Calculated properties

| Compound | Symmetry | Theory | Result |
|---|---|---|---|
| BaSrZnTeO6 | F-43m | G₀W₀@r²SCAN | calculated G₀W₀ quasiparticle band gap 3.58 eV |
| monoclinic Bi23MoSe30S6 | No. 8 | HSE06 | calculated energy gap 0.51 eV |